- CoPtF₄ [Cmmm, #65]: PBEsol+U (remark: doubtful: the run may have ended in a false, metastable or unconverged electronic or spin state) maximum local spin moment 2.689 μ_B
- Na₂ThF₆ [P6̄2m, #189]: r²SCAN (remark: doubtful) average electron effective mass 8.57 m0